Simulation summary

Task: estimate the r²SCAN result for a neutral missing magnesium atom in MgCd₂ZnO₄ [#1] (32-atom simulation cell).
Answer: net spin moment of the cell 2 μB and largest spin moment on one atom 0.468 μB

Task: estimate the r²SCAN+D4 result for Au4Ag3Al [P4/mmm].
Answer: density of states within about 0.4 eV of the Fermi level 0.259 states/eV per atom